We ran r2SCAN+rVV10 on the reaction TiCl4 → TiCl3* + Cl* (dissociative adsorption) on bare (101) surface of anatase TiO₂ (1.16 nm² cell) and found that its highest occupied level of the slab relative to the vacuum level before the reaction is -7.85 eV, its energy of the slab's lowest unoccupied state relative to the vacuum level before reaction is -4.97 eV and its Δμz per cell at the TS relative to the surface before reaction (z along the outward normal) is -0.28 e Å.

When the aqueous reaction of the HF₂⁻ ion with Hf(OSiH₃)₂(OH)–OSiH₃ (a molecular model of hafnium silicate) to cleave the Hf–O linkage (3 further explicit waters, etchant at 1 mol/L, a path on which the metal first binds the new group) is calculated with LC-ωPBE-D3(BJ)/SMD//B3LYP-D4 (remark: this method missed its lab check; the change with temperature is unreliable; the metal has fewer neighbors than in many solids, so may react far more easily than its film; the metal may hold too few waters; ωB97M-V's barriers on metals are below measured ones; forms with a further bridge, which can be much lower, were left out), the log10(k_Eyring/s⁻¹) per bond at 80 °C with 1 mol/L etchant is 3.2.

We ran RPBE//r2SCAN+rVV10 on the reaction Co(CH3)* + F* + Al(CH3)3(g) → Co(CH3)2* + AlF(CH3)2(g) at a top Co atom (originally bonded to 5 F) on CoF2(110) (1.25 nm² cell) (remark: not checked against measurements; its electronic state is in doubt) and found that its reaction energy for uptake of the ligand is -0.08 eV.

When the band of the Hf-O stretch of OH bonded to Hf (mixed with the bend of OH bonded to Hf; the 3rd highest in wavenumber of 3 such; 2 modes per cell) at the reacting site before the step Hf-O-H* + ZnEt2 → Hf-O-ZnEt* + C2H6 (earlier: HfCl4 binds at O-H and loses Cl as HCl, then H2O replaces the grafted group's Cl with OH, releasing HCl (three times)) on α-cristobalite SiO2(101) with 4.9 single silanols per nm² (1.6 nm² cell) is calculated with rev-vdW-DF2, the mean length of the bonds involved in the stretch is 2.028 Å.

When Al(C₂H₅)F(ads) → Al(C₂H₅)(ads) + F(ads) on Al-terminated Ni₂Al₃(10-11) is calculated with optB88-vdW//rev-vdW-DF2 (remark: the same calculation in rev-vdW-DF2 missed its lab check), the barrier height from the adsorbed reactant to the transition state is 0.13 eV.

We ran rev-vdW-DF2//r2SCAN+rVV10 on the reaction HI(g) → I(surface) + 1/2 H2(g) on I adsorbed on clean Ru(10-10), coverage 6.5 nm⁻² (0.92 nm² cell) (remark: r2SCAN+rVV10 missed its lab check; its electronic state is in doubt; r2SCAN+rVV10's magnetism here may be an artefact) and found that its cumulative average reaction energy up to this coverage, starting from zero is -2.28 eV.

When the complex formed by a Ba atom occupying a Hf lattice site and an O vacancy in baddeleyite-type hafnium dioxide (in its lowest form at each charge) is calculated with DFT-r2SCAN (remark: not checked against measurements), the lowest principal value of the force dipole tensor at defect charge q = 0 (positive when it dilates the crystal) is 7.2 eV, the median of the three elastic dipole tensor eigenvalues for the defect with charge 0 (positive when the crystal tends to expand) is 11.5 eV and the highest principal component of the elastic dipole tensor, P_max (charge state 0, positive for expansion of the host) is 21.4 eV.

We ran DFT-r2SCAN on an In atom (bonded to 5 O; 3.54 Å from the defect) at an O vacancy holding two H (charge 0; as two H on metals; the missing O was bonded to 1 In, 1 Ga and 1 Zn; nearest metals Ga at 1.7 Å, Zn at 2.1 Å, In at 2.2 Å, Zn at 3.4 Å and Ga at 3.5 Å) in amorphous mixed oxide of indium, gallium and zinc in the atomic proportions 2:1:2 (remark: not checked against measurements; a learned potential made the glass; with the core hole its sign may differ) and found that its initial-state In 1s core-level binding energy shift relative to the In average in the defect-free film is -0.20 eV and its In 1s BE shift (initial state only, same atom, defective minus pristine) is -0.01 eV.

We ran LAK on r2SCAN geometries on an O atom (bonded to 2 Ga and 1 Zn; 3.44 Å from the defect) at interstitial H (charge +1; as a hydroxyl; nearest metals Zn at 2.4 Å, Zn at 2.4 Å, Zn at 2.4 Å, Zn at 2.7 Å and Ga at 2.7 Å) in amorphous Ga-Zn oxide (Ga:Zn = 1:1) (remark: such values missed their lab check; a learned potential made the glass) and found that its ¹⁷O quadrupolar coupling constant C_Q is 5.23 MHz.

When an N atom (bonded to 2 H and N, and to Ge of the surface) of intact adsorbed N2H4 on bare Ge(100), with buckled dimers (p(2×2)) (coverage 0.78 per nm²) is calculated with r2SCAN on r2SCAN+rVV10 geometries, the Bader charge on N in the ground state is -0.89 e, the final-state partial charge on N from Bader analysis, including the charge of the core hole is -1.00 e and the Bader electrons gained by the adsorbate upon core-hole creation (overestimates the charge transfer) is 0.33.

We ran r2SCAN on HSE06 geometries on the complex formed by a substitutional Zn impurity and a Li interstitial in silicon (charge 0, spin 1/2, about C1 symmetry, nucleus: Si with 3 Si at 2.33 to 2.37 Å, 1 Zn at 2.45 Å and 1 Li at 2.65 Å, 3.85 Å from the atom with the most spin) (remark: probably depends on the cell's size; the isotropic part lacks core polarization) and found that its isotropic hyperfine interaction with the ²⁹Si nucleus is -35.7 MHz and its anisotropic ²⁹Si hyperfine constant b (A∥ = a + 2b) is -11.4 MHz.

We ran DD-PBE0 on HSE06 geometries on Ca on Zr's site next to Si on Zr's site in monoclinic ZrO2 (P21/c) (charge -1, spin 1/2, about C1 symmetry, nucleus: Zr with 7 O at 2.07 to 2.26 Å, 2.26 Å from the atom with the most spin) (remark: this charge is never the stable one) and found that its e²qQ/h (⁹¹Zr) is -34.8 MHz and its Voronoi spin population of the atom is -0.015 electrons.